Relaxed structures from a DFT study of these cases:
- a Si dangling bond (backed by two Si and one O) with added CH3 near the interface of HfO2 on Si(001)
- a Si dangling bond (backed by two Si and one O) near the interface of HfO2 on Si(001)

They can include metastable forms and reference structures, such as a clean host or a free molecule. Learned potentials proposed many of the starting structures, and made any amorphous part.

A periodic cell (CH6Hf39O90Si104), relaxed in r2SCAN:
240
Lattice="10.8885 0 0 0 10.8885 0 -0.3885 -0.5417 31.6355" pbc="T T T"
O 1.312 9.337 0.153
O 1.183 4.138 0.265
Si 7.631 8.37 0.376
Si 0.15 10.475 0.395
Si 5.349 10.697 0.418
Si 2.4 3.067 0.531
Si 10.865 5.183 0.646
Si 7.433 3.172 0.722
Si 5.816 4.968 0.719
Si 2.379 8.21 0.675
Si 1.228 1.307 1.665
Si 9.314 9.47 1.681
Si 6.523 1.328 1.824
Si 9.293 4.018 1.909
Si 3.962 4.1 1.918
Si 6.685 6.787 1.888
Si 3.915 9.491 1.866
Si 1.131 6.739 1.962
Si 7.999 -0.029 3.093
Si 10.714 2.594 3.128
Si 2.538 0.007 3.161
Si 5.269 8.116 3.215
Si 10.614 8.144 3.186
Si 5.203 2.648 3.264
Si 2.574 5.434 3.263
Si 8.04 5.461 3.281
Si 9.34 1.295 4.52
Si 1.175 4.007 4.515
Si 1.141 9.516 4.501
Si 6.651 9.509 4.511
Si 3.86 1.308 4.611
Si 6.611 4.054 4.552
Si 3.898 6.798 4.609
Si 9.368 6.796 4.639
Si 5.274 -0.049 5.901
Si 10.681 -0.046 5.903
Si 2.508 2.686 5.935
Si 7.985 2.678 5.88
Si 5.253 5.406 5.932
Si 10.741 5.391 5.912
Si 2.501 8.162 5.899
Si 7.971 8.16 5.928
Si 9.342 4.041 7.239
Si 1.142 1.323 7.268
Si 6.623 1.325 7.266
Si 3.883 4.048 7.293
Si 1.185 6.769 7.286
Si 6.614 6.786 7.268
Si 3.889 9.494 7.25
Si 9.334 9.498 7.296
Si 2.528 -0.033 8.595
Si 5.257 2.68 8.636
Si 10.681 2.692 8.618
Si 7.992 5.416 8.588
Si 5.231 8.126 8.617
Si 10.693 8.123 8.642
Si 7.97 -0.031 8.652
Si 2.537 5.415 8.664
Si 3.861 1.315 9.978
Si 9.341 1.344 9.995
Si 1.141 4.043 9.995
Si 6.635 4.078 9.956
Si 9.332 6.744 9.992
Si 3.911 6.774 10.017
Si 1.194 9.495 9.971
Si 6.576 9.485 9.986
Si 5.199 -0.048 11.346
Si 10.735 -0.016 11.321
Si 2.496 2.67 11.34
Si 7.995 2.746 11.323
Si 7.919 8.079 11.316
Si 5.28 5.396 11.356
Si 10.697 5.407 11.381
Si 2.54 8.145 11.353
Si 9.33 9.467 12.55
Si 6.552 1.415 12.587
Si 3.868 4.033 12.662
Si 1.213 6.767 12.713
Si 1.173 1.326 12.767
Si 9.342 4.06 12.771
Si 6.605 6.737 12.775
Si 3.862 9.482 12.773
Si 7.96 0.015 13.756
Si 5.184 2.682 14.038
Si 10.657 8.138 13.952
Si -0.144 2.728 14.145
Si 2.616 5.408 14.08
Si 5.206 8.085 14.127
Si 2.518 -0.031 14.17
Si 7.971 5.381 14.171
Si 6.673 9.592 15.143
Si 9.215 1.292 15.228
Si 9.452 6.752 15.424
Si 1.088 9.432 15.41
Si 3.942 1.3 15.539
Si 6.48 4.03 15.457
Si 1.289 4.092 15.519
Si 3.904 6.723 15.619
Si 8.113 8.354 16.431
Si 10.307 -0.261 16.555
Si 7.616 2.34 16.582
Si 1.979 7.644 16.638
Si 5.558 0.01 16.735
Si 0.349 5.884 16.741
Si 2.901 2.953 16.88
Si 5.124 5.197 17.085
O 9.174 9.501 17.203
O 6.637 1.165 17.27
O 6.985 7.665 17.337
H 9.559 3.468 17.533
O 4.02 4.007 17.559
C 8.52 3.353 17.843
H 8.073 4.349 17.918
O 10.579 0.456 18.019
H 2.182 8.079 18.038
O 5.025 9.928 17.966
O 2.342 2.296 18.268
O 0.067 5.47 18.279
O 5.737 5.745 18.506
H 8.482 2.838 18.791
Hf 5.986 7.994 19.041
Hf 9.243 10.238 19.316
O 7.727 8.994 19.42
Hf 1.017 1.393 19.48
O 1.69 10.295 19.544
O 3.922 7.894 19.576
Hf 3.7 10.009 19.704
O 8.121 0.921 19.905
O 10.627 2.844 19.87
O 8.602 6.142 19.859
O 4.372 1.067 19.953
Hf 10.147 4.857 19.996
O 6.026 3.018 20.058
Hf 3.99 3.171 20.231
O 10.128 8.746 20.308
O 2.514 4.55 20.497
Hf 6.87 4.944 20.481
O 5.501 9.715 20.634
O 6.54 7.114 20.74
O 10.509 0.37 20.799
Hf 6.286 0.869 20.805
O 8.564 3.803 20.812
O 2.123 1.961 21.084
O 4.845 5.062 21.063
Hf 3.355 6.616 21.138
Hf 8.402 7.85 21.171
Hf 9.247 2.003 21.456
Hf 0.879 9.583 21.487
O 0.381 5.285 21.561
O 1.543 7.649 21.585
O 2.97 10.07 21.636
O 7.628 9.932 21.897
O 7.328 1.926 22.223
O 4.082 2.884 22.259
Hf 1.693 3.81 22.298
O 4.444 7.663 22.333
O 9.162 6.362 22.426
O 6.912 4.956 22.525
O -0.18 2.834 22.606
O 5.259 0.461 22.664
Hf 3.22 0.865 22.752
Hf 5.71 9.116 22.772
O 3.056 5.442 22.942
O 10.205 8.749 22.858
Hf 0.184 6.775 23.011
Hf 5.032 4.544 23.244
O 7.436 7.978 23.238
O 1.106 -0.24 23.275
O 9.277 0.773 23.406
O 2.083 2.264 23.704
Hf 8.64 9.771 23.723
Hf 7.864 6.025 24.031
Hf 0.255 1.485 24.119
Hf 6.78 1.496 24.125
O 0.888 5.053 24.076
O 5.988 3.26 24.439
O 1.658 7.742 24.35
O 3.327 -0.256 24.502
O 5.753 6.005 24.532
O 6.699 10.362 24.454
O 9.958 6.668 24.848
O 4.989 8.597 24.765
Hf 2.636 6.009 24.964
O 3.682 4.26 25.105
O 8.569 4.434 25.227
Hf 1.683 9.584 25.279
O 5.137 1.338 25.608
O 0.288 2.875 25.564
O 8.895 9.632 25.711
O 0.762 0.409 25.821
O 8.017 1.527 25.77
Hf 10.543 4.816 25.781
O 7.676 7.07 25.844
Hf 4.798 10.278 25.915
Hf 5.698 7.264 26.111
Hf 4.41 3.011 26.413
O 3.682 6.851 26.498
O 1.433 5.681 26.564
Hf 9.437 7.785 26.58
O 0.375 8.717 26.743
O 3.071 9.499 26.803
Hf 7.824 3.299 26.86
O 5.965 4.201 26.91
O 6.25 9.205 27.064
Hf 8.034 -0.13 27.32
Hf 0.506 1.839 27.382
O 2.539 2.706 27.355
O 9.798 3.394 27.37
O 9.913 6.005 27.52
O 9.841 0.511 27.872
O 4.517 0.328 27.954
O 7.114 1.704 28.021
Hf 2.37 6.693 28.137
O 6.147 6.739 28.118
O 8.921 8.912 28.221
O 1.455 0.236 28.571
O 3.706 5.3 28.678
Hf -0.049 9.734 28.7
O 4.761 2.959 28.778
O 7.85 4.328 28.755
Hf 3.141 9.947 28.832
Hf 5.886 4.899 28.894
Hf 10.121 4.643 29.029
O 1.656 8.481 29.019
O 0.56 2.994 29.102
O 6.955 -0.44 29.204
Hf 2.538 3.637 29.163
O 1.231 5.387 29.195
O 4.377 8.424 29.229
Hf 6.364 8.486 29.186
Hf 5.66 1.173 29.288
O 7.487 7.347 30.486
O 10.207 10.253 30.517
O 4.418 -0.049 30.634
O 2.791 2.43 30.741
O 5.355 4.872 30.802
H 7.252 2.297 30.875
O 9.776 5.134 30.916
H 2.645 6.989 31.157
O 6.077 9.006 31.568

A periodic cell (CH6Hf39O90Si104), relaxed in r2SCAN:
240
Lattice="10.8885 0 0 0 10.8885 0 -0.3885 -0.5417 31.6355" pbc="T T T"
O 1.312 9.334 0.152
O 1.184 4.136 0.263
Si 7.632 8.368 0.374
Si 0.151 10.473 0.395
Si 5.351 10.696 0.417
Si 2.401 3.064 0.528
Si 10.866 5.18 0.645
Si 7.434 3.17 0.72
Si 5.818 4.965 0.718
Si 2.381 8.207 0.673
Si 1.23 1.304 1.663
Si 9.315 9.467 1.68
Si 6.526 1.325 1.823
Si 9.295 4.014 1.907
Si 3.963 4.096 1.917
Si 6.687 6.784 1.886
Si 3.917 9.488 1.863
Si 1.134 6.736 1.96
Si 8.001 -0.033 3.092
Si 10.716 2.591 3.126
Si 2.541 0.004 3.159
Si 5.27 8.112 3.213
Si 10.616 8.14 3.185
Si 5.205 2.644 3.263
Si 2.576 5.43 3.261
Si 8.042 5.458 3.279
Si 9.342 1.29 4.518
Si 1.177 4.003 4.513
Si 1.143 9.512 4.499
Si 6.653 9.505 4.509
Si 3.862 1.303 4.609
Si 6.614 4.05 4.55
Si 3.9 6.793 4.607
Si 9.371 6.792 4.637
Si 5.277 -0.054 5.899
Si 10.684 -0.05 5.901
Si 2.511 2.681 5.933
Si 7.988 2.674 5.878
Si 5.256 5.401 5.931
Si 10.744 5.386 5.909
Si 2.503 8.157 5.897
Si 7.973 8.155 5.925
Si 9.345 4.036 7.237
Si 3.892 9.489 7.248
Si 1.145 1.318 7.266
Si 6.626 1.319 7.263
Si 3.885 4.043 7.291
Si 1.188 6.763 7.283
Si 6.617 6.781 7.266
Si 9.337 9.492 7.294
Si 2.531 -0.038 8.593
Si 7.972 -0.036 8.649
Si 5.26 2.674 8.632
Si 10.683 2.687 8.616
Si 7.995 5.41 8.585
Si 5.233 8.121 8.615
Si 10.696 8.117 8.639
Si 2.539 5.409 8.661
Si 3.866 1.309 9.974
Si 9.344 1.338 9.993
Si 1.144 4.037 9.993
Si 6.639 4.07 9.952
Si 9.335 6.739 9.989
Si 3.914 6.768 10.015
Si 1.197 9.489 9.968
Si 6.579 9.479 9.984
Si 5.203 -0.053 11.346
Si 10.738 -0.024 11.317
Si 2.5 2.663 11.335
Si 7.999 2.739 11.321
Si 2.543 8.139 11.35
Si 7.922 8.072 11.314
Si 5.282 5.386 11.351
Si 10.701 5.402 11.378
Si 9.332 9.461 12.547
Si 6.556 1.409 12.587
Si 3.871 4.026 12.659
Si 1.216 6.761 12.711
Si 1.179 1.317 12.761
Si 9.346 4.055 12.767
Si 6.607 6.726 12.77
Si 3.865 9.474 12.77
Si 7.964 0.01 13.756
Si 10.66 8.133 13.949
Si 5.185 2.675 14.038
Si -0.134 2.724 14.135
Si 2.62 5.401 14.077
Si 5.207 8.072 14.12
Si 2.521 -0.04 14.168
Si 7.971 5.372 14.169
Si 6.676 9.575 15.133
Si 9.231 1.29 15.219
Si 9.454 6.746 15.418
Si 1.091 9.422 15.412
Si 3.945 1.29 15.537
Si 6.482 4.021 15.46
Si 1.296 4.082 15.514
Si 3.906 6.714 15.618
Si 8.119 8.348 16.429
Si 10.313 -0.265 16.553
Si 7.622 2.317 16.567
Si 1.977 7.629 16.638
Si 5.559 -0.013 16.723
Si 0.346 5.866 16.733
Si 2.907 2.946 16.878
Si 5.13 5.192 17.087
O 6.652 1.13 17.246
O 9.175 9.501 17.199
O 6.992 7.662 17.338
H 8.549 4.346 17.546
O 4.027 4 17.56
C 8.411 3.321 17.896
O 10.582 0.458 18.017
H 2.179 8.062 18.04
O 5.026 9.915 17.964
O 2.344 2.293 18.267
H 9.343 2.905 18.258
O 0.046 5.445 18.265
O 5.735 5.747 18.509
H 7.681 3.277 18.702
Hf 5.986 7.995 19.037
Hf 9.238 10.248 19.312
O 7.723 9.002 19.419
Hf 1.024 1.392 19.482
O 1.691 10.295 19.543
O 3.921 7.895 19.578
Hf 3.701 10.011 19.706
O 8.117 0.933 19.896
O 4.376 1.068 19.947
O 10.639 2.851 19.876
O 8.604 6.155 19.86
Hf 10.145 4.867 20
O 6.02 3.022 20.082
Hf 3.986 3.173 20.237
O 10.125 8.755 20.304
O 2.512 4.553 20.498
Hf 6.87 4.962 20.486
O 5.498 9.717 20.638
O 6.54 7.121 20.741
O 10.507 0.376 20.794
Hf 6.288 0.868 20.807
O 8.567 3.816 20.814
O 2.126 1.962 21.084
O 4.843 5.07 21.066
Hf 3.353 6.621 21.14
Hf 8.403 7.861 21.172
Hf 9.243 2.013 21.445
Hf 0.876 9.588 21.486
O 0.383 5.293 21.563
O 1.54 7.656 21.585
O 2.969 10.076 21.637
O 7.625 9.941 21.895
O 7.329 1.93 22.222
O 4.075 2.891 22.264
Hf 1.691 3.814 22.3
O 4.441 7.668 22.335
O 9.16 6.369 22.425
O 6.911 4.964 22.527
O -0.182 2.837 22.603
O 5.257 0.468 22.666
Hf 3.218 0.869 22.756
Hf 5.707 9.12 22.774
O 3.053 5.448 22.944
O 10.199 8.755 22.853
Hf 0.182 6.781 23.012
Hf 5.03 4.55 23.245
O 7.435 7.985 23.238
O 1.103 -0.236 23.274
O 9.274 0.778 23.405
O 2.078 2.268 23.705
Hf 8.638 9.778 23.724
Hf 7.863 6.032 24.033
Hf 0.249 1.489 24.117
Hf 6.78 1.502 24.124
O 0.885 5.058 24.076
O 5.988 3.265 24.437
O 1.655 7.747 24.351
O 3.325 -0.252 24.504
O 5.751 6.011 24.533
O 6.697 10.367 24.454
O 9.956 6.673 24.849
O 4.986 8.602 24.766
Hf 2.633 6.013 24.965
O 3.681 4.266 25.106
O 8.566 4.44 25.227
Hf 1.681 9.589 25.28
O 5.135 1.344 25.608
O 0.283 2.878 25.563
O 8.894 9.638 25.711
O 0.759 0.413 25.821
O 8.015 1.532 25.77
Hf 10.54 4.82 25.781
O 7.674 7.077 25.845
Hf 4.797 10.284 25.916
Hf 5.696 7.269 26.112
Hf 4.407 3.016 26.415
O 3.68 6.856 26.499
O 1.431 5.685 26.564
Hf 9.435 7.79 26.582
O 0.373 8.721 26.744
O 3.07 9.503 26.804
Hf 7.822 3.304 26.859
O 5.964 4.206 26.91
O 6.248 9.21 27.065
Hf 8.032 -0.125 27.32
Hf 0.504 1.843 27.38
O 2.536 2.711 27.354
O 9.796 3.399 27.37
O 9.91 6.009 27.52
O 9.839 0.515 27.873
O 4.516 0.332 27.954
O 7.112 1.708 28.022
Hf 2.368 6.696 28.137
O 6.145 6.743 28.118
O 8.919 8.917 28.221
O 1.454 0.24 28.571
O 3.704 5.303 28.678
Hf -0.05 9.738 28.699
O 4.759 2.963 28.776
O 7.848 4.333 28.756
Hf 3.14 9.951 28.832
Hf 5.884 4.903 28.893
Hf 10.119 4.646 29.029
O 1.655 8.485 29.019
O 0.557 2.998 29.102
O 6.953 -0.435 29.205
Hf 2.535 3.64 29.163
O 1.228 5.391 29.195
O 4.377 8.428 29.229
Hf 6.365 8.489 29.186
Hf 5.659 1.178 29.289
O 7.487 7.347 30.483
O 10.207 10.253 30.518
O 4.418 -0.048 30.636
O 2.791 2.429 30.738
O 5.354 4.871 30.802
H 7.254 2.295 30.873
O 9.775 5.133 30.917
H 2.645 6.987 31.154
O 6.079 9.005 31.566

A periodic cell (CH6Hf39O90Si104), relaxed in r2SCAN:
240
Lattice="10.8885 0 0 0 10.8885 0 -0.3885 -0.5417 31.6355" pbc="T T T"
O 1.31 9.337 0.154
O 1.18 4.138 0.266
Si 7.628 8.37 0.378
Si 0.148 10.475 0.397
Si 5.347 10.697 0.419
Si 2.398 3.067 0.532
Si 10.862 5.183 0.647
Si 7.43 3.172 0.723
Si 5.814 4.968 0.72
Si 2.377 8.21 0.677
Si 1.226 1.308 1.666
Si 9.312 9.47 1.682
Si 6.521 1.328 1.826
Si 9.291 4.018 1.91
Si 3.959 4.1 1.919
Si 6.683 6.787 1.889
Si 3.913 9.491 1.867
Si 1.129 6.739 1.963
Si 7.996 -0.029 3.095
Si 10.712 2.595 3.129
Si 2.536 0.008 3.162
Si 5.266 8.116 3.216
Si 10.611 8.144 3.188
Si 5.201 2.648 3.266
Si 2.572 5.434 3.264
Si 8.038 5.461 3.282
Si 9.337 1.295 4.522
Si 1.173 4.008 4.516
Si 1.139 9.516 4.503
Si 6.649 9.509 4.513
Si 3.858 1.308 4.612
Si 6.609 4.054 4.553
Si 3.896 6.798 4.61
Si 9.366 6.797 4.64
Si 5.272 -0.049 5.902
Si 10.679 -0.045 5.905
Si 2.506 2.686 5.937
Si 7.983 2.679 5.881
Si 5.251 5.406 5.934
Si 10.739 5.391 5.913
Si 2.498 8.162 5.901
Si 7.968 8.16 5.929
Si 9.34 4.041 7.241
Si 1.14 1.323 7.269
Si 6.621 1.326 7.268
Si 3.88 4.048 7.295
Si 1.183 6.769 7.287
Si 6.612 6.787 7.27
Si 3.887 9.494 7.252
Si 9.332 9.498 7.298
Si 2.526 -0.033 8.597
Si 5.255 2.68 8.637
Si 10.679 2.692 8.619
Si 7.99 5.416 8.589
Si 5.228 8.126 8.618
Si 10.691 8.123 8.643
Si 7.967 -0.03 8.653
Si 2.535 5.415 8.665
Si 3.859 1.315 9.979
Si 9.338 1.344 9.996
Si 1.138 4.043 9.996
Si 6.633 4.078 9.957
Si 9.33 6.745 9.993
Si 3.909 6.774 10.019
Si 1.191 9.495 9.973
Si 6.573 9.485 9.987
Si 5.197 -0.047 11.348
Si 10.733 -0.016 11.322
Si 2.493 2.67 11.341
Si 7.993 2.746 11.325
Si 7.917 8.079 11.317
Si 5.277 5.396 11.357
Si 10.695 5.408 11.382
Si 2.538 8.145 11.354
Si 6.55 1.415 12.588
Si 9.327 9.467 12.551
Si 3.865 4.033 12.663
Si 1.21 6.767 12.714
Si 1.171 1.326 12.769
Si 9.34 4.06 12.772
Si 6.603 6.738 12.777
Si 3.86 9.482 12.774
Si 7.958 0.015 13.758
Si 5.181 2.682 14.04
Si 10.655 8.138 13.953
Si -0.147 2.728 14.146
Si 2.614 5.408 14.081
Si 5.204 8.085 14.129
Si 2.516 -0.031 14.171
Si 7.969 5.381 14.173
Si 6.671 9.592 15.145
Si 9.213 1.292 15.229
Si 9.45 6.752 15.426
Si 1.086 9.432 15.412
Si 3.939 1.301 15.54
Si 6.478 4.03 15.459
Si 1.286 4.092 15.521
Si 3.901 6.723 15.62
Si 8.111 8.354 16.432
Si 10.305 -0.261 16.556
Si 7.615 2.34 16.584
Si 1.976 7.644 16.639
Si 5.556 0.011 16.736
Si 0.347 5.884 16.743
Si 2.898 2.953 16.881
Si 5.122 5.198 17.086
O 9.171 9.501 17.204
O 6.636 1.165 17.271
O 6.983 7.665 17.338
H 9.56 3.459 17.543
O 4.018 4.008 17.56
C 8.518 3.353 17.845
H 8.078 4.353 17.912
O 10.577 0.456 18.02
H 2.18 8.078 18.04
O 5.022 9.929 17.968
O 2.34 2.296 18.27
O 0.064 5.469 18.281
O 5.734 5.745 18.507
H 8.469 2.843 18.795
Hf 5.984 7.994 19.043
Hf 9.241 10.239 19.318
O 7.724 8.995 19.422
Hf 1.015 1.394 19.482
O 1.688 10.295 19.545
O 3.919 7.894 19.578
Hf 3.697 10.009 19.706
O 8.118 0.921 19.907
O 10.624 2.844 19.871
O 8.599 6.142 19.86
O 4.37 1.067 19.955
Hf 10.145 4.857 19.998
O 6.024 3.018 20.06
Hf 3.987 3.172 20.233
O 10.126 8.746 20.309
O 2.512 4.55 20.499
Hf 6.867 4.944 20.483
O 5.499 9.715 20.635
O 6.538 7.114 20.741
O 10.507 0.37 20.8
Hf 6.284 0.869 20.806
O 8.561 3.803 20.814
O 2.12 1.961 21.086
O 4.843 5.062 21.064
Hf 3.353 6.617 21.14
Hf 8.4 7.85 21.173
Hf 9.245 2.004 21.458
Hf 0.877 9.583 21.488
O 0.379 5.285 21.563
O 1.54 7.649 21.586
O 2.968 10.07 21.638
O 7.626 9.932 21.898
O 7.325 1.926 22.225
O 4.079 2.885 22.26
Hf 1.691 3.81 22.299
O 4.442 7.663 22.334
O 9.159 6.362 22.427
O 6.91 4.956 22.526
O -0.183 2.834 22.608
O 5.256 0.462 22.666
Hf 3.218 0.865 22.753
Hf 5.707 9.116 22.774
O 3.054 5.443 22.943
O 10.202 8.749 22.859
Hf 0.182 6.776 23.012
Hf 5.029 4.544 23.245
O 7.434 7.978 23.239
O 1.104 -0.24 23.276
O 9.275 0.774 23.407
O 2.08 2.264 23.706
Hf 8.638 9.771 23.724
Hf 7.862 6.025 24.033
Hf 0.253 1.485 24.12
Hf 6.777 1.496 24.127
O 0.885 5.054 24.077
O 5.984 3.26 24.44
O 1.655 7.742 24.352
O 3.325 -0.256 24.503
O 5.751 6.005 24.533
O 6.697 10.362 24.455
O 9.956 6.668 24.849
O 4.987 8.597 24.766
Hf 2.633 6.009 24.965
O 3.679 4.261 25.106
O 8.567 4.434 25.228
Hf 1.68 9.584 25.28
O 5.135 1.338 25.61
O 0.285 2.875 25.566
O 8.892 9.633 25.712
O 0.76 0.409 25.823
O 8.014 1.528 25.772
Hf 10.54 4.816 25.782
O 7.674 7.07 25.846
Hf 4.796 10.278 25.916
Hf 5.696 7.264 26.112
Hf 4.407 3.012 26.414
O 3.68 6.851 26.5
O 1.431 5.682 26.565
Hf 9.434 7.785 26.582
O 0.372 8.717 26.744
O 3.068 9.499 26.804
Hf 7.822 3.3 26.861
O 5.963 4.201 26.912
O 6.247 9.205 27.066
Hf 8.031 -0.13 27.321
Hf 0.504 1.839 27.383
O 2.536 2.707 27.356
O 9.796 3.394 27.371
O 9.91 6.005 27.521
O 9.839 0.511 27.873
O 4.515 0.327 27.955
O 7.112 1.704 28.023
Hf 2.368 6.693 28.138
O 6.145 6.739 28.119
O 8.919 8.913 28.222
O 1.453 0.236 28.573
O 3.703 5.3 28.679
Hf -0.051 9.734 28.701
O 4.759 2.96 28.78
O 7.848 4.329 28.757
Hf 3.139 9.947 28.833
Hf 5.883 4.899 28.895
Hf 10.119 4.643 29.03
O 1.653 8.481 29.02
O 0.557 2.995 29.104
O 6.952 -0.44 29.206
Hf 2.535 3.637 29.164
O 1.228 5.387 29.196
O 4.375 8.424 29.231
Hf 6.362 8.486 29.187
Hf 5.658 1.173 29.29
O 7.485 7.348 30.488
O 10.205 10.254 30.518
O 4.415 -0.049 30.636
O 2.789 2.431 30.743
O 5.353 4.873 30.803
H 7.25 2.297 30.876
O 9.774 5.135 30.917
H 2.643 6.989 31.159
O 6.075 9.006 31.569

A periodic cell (CH6Hf39O90Si104), relaxed in HSE06:
240
Lattice="10.8885 0 0 0 10.8885 0 -0.3885 -0.5417 31.6355" pbc="T T T"
O 1.314 9.346 0.182
O 1.173 4.132 0.298
Si 7.627 8.385 0.396
Si 0.153 10.483 0.405
Si 5.352 10.707 0.436
Si 2.396 3.072 0.552
Si 5.819 4.971 0.739
Si 10.862 5.186 0.659
Si 2.377 8.22 0.706
Si 7.429 3.18 0.762
Si 1.224 1.314 1.682
Si 9.314 9.482 1.694
Si 6.519 1.333 1.852
Si 9.291 4.03 1.93
Si 3.96 4.106 1.934
Si 6.681 6.798 1.901
Si 3.914 9.504 1.885
Si 1.125 6.743 1.978
Si 7.998 -0.023 3.109
Si 10.711 2.601 3.141
Si 2.534 0.017 3.176
Si 5.265 8.124 3.228
Si 10.607 8.15 3.197
Si 5.196 2.654 3.28
Si 2.571 5.44 3.275
Si 8.034 5.472 3.293
Si 9.336 1.303 4.531
Si 1.172 4.013 4.524
Si 1.136 9.521 4.508
Si 6.648 9.515 4.521
Si 3.854 1.316 4.625
Si 6.606 4.062 4.558
Si 3.893 6.805 4.618
Si 9.362 6.805 4.651
Si 5.27 -0.044 5.906
Si 10.677 -0.041 5.908
Si 2.502 2.693 5.944
Si 7.979 2.685 5.884
Si 5.248 5.411 5.936
Si 10.737 5.396 5.915
Si 2.494 8.167 5.904
Si 7.965 8.167 5.936
Si 9.337 4.046 7.239
Si 1.136 1.328 7.27
Si 6.617 1.331 7.267
Si 3.878 4.054 7.296
Si 1.18 6.774 7.287
Si 6.607 6.791 7.27
Si 3.884 9.499 7.251
Si 9.329 9.504 7.299
Si 2.522 -0.029 8.592
Si 7.963 -0.025 8.649
Si 5.25 2.684 8.633
Si 10.673 2.696 8.614
Si 7.985 5.42 8.584
Si 5.223 8.13 8.614
Si 10.687 8.127 8.639
Si 2.53 5.419 8.662
Si 6.629 4.081 9.948
Si 3.855 1.318 9.971
Si 9.333 1.348 9.989
Si 1.133 4.046 9.987
Si 9.325 6.748 9.985
Si 3.904 6.778 10.011
Si 1.186 9.499 9.964
Si 6.568 9.49 9.979
Si 5.192 -0.045 11.337
Si 10.726 -0.014 11.31
Si 2.486 2.67 11.327
Si 7.988 2.749 11.313
Si 5.272 5.398 11.344
Si 2.532 8.148 11.341
Si 7.91 8.082 11.303
Si 10.689 5.409 11.37
Si 9.319 9.47 12.536
Si 6.546 1.418 12.573
Si 3.86 4.033 12.643
Si 1.204 6.769 12.695
Si 1.164 1.327 12.753
Si 9.334 4.062 12.758
Si 6.598 6.741 12.759
Si 3.854 9.484 12.758
Si 7.951 0.017 13.743
Si 10.647 8.138 13.931
Si 5.176 2.685 14.017
Si -0.155 2.728 14.128
Si 2.604 5.406 14.053
Si 5.197 8.086 14.107
Si 2.508 -0.031 14.151
Si 7.963 5.385 14.152
Si 6.661 9.593 15.127
Si 9.209 1.291 15.215
Si 6.471 4.035 15.434
Si 9.444 6.757 15.403
Si 1.077 9.429 15.386
Si 3.933 1.303 15.51
Si 1.279 4.094 15.492
Si 3.891 6.716 15.583
Si 8.106 8.359 16.412
Si 10.299 -0.268 16.541
Si 7.6 2.338 16.555
Si 1.97 7.636 16.602
Si 5.542 0.013 16.713
Si 0.338 5.881 16.716
Si 2.889 2.953 16.848
Si 5.106 5.2 17.056
O 6.619 1.168 17.235
O 9.164 9.501 17.187
O 6.981 7.682 17.324
H 9.489 3.567 17.441
O 4.005 4.008 17.515
C 8.49 3.351 17.821
O 10.581 0.435 18.007
H 7.971 4.302 17.962
H 2.193 8.066 18
O 5.01 9.945 17.953
O 2.323 2.284 18.222
O 0.049 5.464 18.25
O 5.71 5.755 18.473
H 8.561 2.798 18.745
Hf 5.987 7.986 19.033
Hf 9.245 10.23 19.308
O 7.733 8.979 19.422
Hf 1.024 1.391 19.462
O 1.699 10.299 19.538
O 3.925 7.904 19.573
Hf 3.709 10.015 19.704
O 8.123 0.906 19.91
O 10.627 2.836 19.856
O 8.609 6.129 19.871
O 4.378 1.073 19.968
Hf 10.153 4.847 19.979
O 6.028 3.016 20.082
Hf 3.998 3.176 20.256
O 10.126 8.748 20.311
O 2.527 4.561 20.504
Hf 6.88 4.935 20.501
O 5.508 9.719 20.628
O 6.545 7.098 20.722
O 10.518 0.368 20.78
Hf 6.29 0.866 20.814
O 8.574 3.793 20.802
O 2.131 1.977 21.065
O 4.854 5.061 21.073
Hf 3.362 6.621 21.139
Hf 8.399 7.844 21.167
Hf 9.255 1.995 21.448
Hf 0.88 9.583 21.48
O 0.378 5.281 21.552
O 1.544 7.648 21.583
O 2.967 10.075 21.629
O 7.625 9.922 21.902
O 7.342 1.911 22.235
O 4.075 2.891 22.27
Hf 1.693 3.814 22.295
O 4.452 7.667 22.328
O 9.164 6.368 22.433
O 6.919 4.944 22.537
O -0.174 2.827 22.597
O 5.257 0.462 22.666
Hf 3.215 0.862 22.748
Hf 5.714 9.118 22.778
O 3.06 5.453 22.942
O 10.214 8.751 22.858
Hf 0.184 6.776 23.006
O 7.439 7.974 23.234
O 1.121 -0.235 23.268
Hf 5.03 4.552 23.251
O 9.301 0.759 23.399
O 2.081 2.264 23.692
Hf 8.642 9.767 23.719
Hf 7.872 6.024 24.039
Hf 0.26 1.485 24.113
Hf 6.766 1.494 24.133
O 0.893 5.059 24.074
O 5.955 3.249 24.45
O 1.655 7.744 24.351
O 6.705 10.361 24.445
O 3.337 -0.262 24.5
O 5.771 6.001 24.539
O 5.003 8.591 24.772
O 9.961 6.66 24.85
Hf 2.632 6.016 24.962
O 3.685 4.276 25.099
O 8.575 4.43 25.24
Hf 1.689 9.588 25.275
O 5.141 1.326 25.625
O 0.29 2.871 25.563
O 8.893 9.624 25.709
O 0.774 0.413 25.812
O 8.008 1.525 25.77
Hf 10.548 4.813 25.784
O 7.686 7.068 25.848
Hf 4.801 10.268 25.919
Hf 5.71 7.258 26.12
Hf 4.422 3.019 26.395
O 3.687 6.849 26.498
O 1.44 5.685 26.564
Hf 9.449 7.784 26.578
O 0.376 8.728 26.738
O 3.075 9.502 26.8
Hf 7.84 3.292 26.878
O 5.979 4.183 26.924
O 6.25 9.19 27.068
Hf 8.05 -0.138 27.324
Hf 0.525 1.837 27.377
O 2.558 2.704 27.353
O 9.817 3.398 27.374
O 9.927 6.002 27.522
O 9.858 0.507 27.867
O 4.535 0.305 27.964
O 7.141 1.691 28.037
Hf 2.384 6.68 28.137
O 6.151 6.727 28.129
O 8.941 8.915 28.216
O 1.467 0.229 28.569
O 3.72 5.284 28.678
Hf -0.037 9.734 28.7
O 4.775 2.943 28.792
O 7.86 4.32 28.759
Hf 3.148 9.94 28.827
Hf 5.892 4.881 28.907
Hf 10.142 4.64 29.032
O 1.665 8.472 29.007
O 0.578 2.992 29.094
O 6.966 -0.456 29.2
Hf 2.554 3.625 29.167
O 1.252 5.375 29.196
O 4.38 8.421 29.237
Hf 6.362 8.478 29.191
Hf 5.678 1.158 29.289
O 7.481 7.365 30.509
O 10.228 10.252 30.523
O 4.438 -0.043 30.648
O 2.781 2.441 30.764
O 5.371 4.852 30.817
H 7.254 2.302 30.918
O 9.794 5.126 30.919
H 2.642 7.002 31.189
O 6.077 9.017 31.597
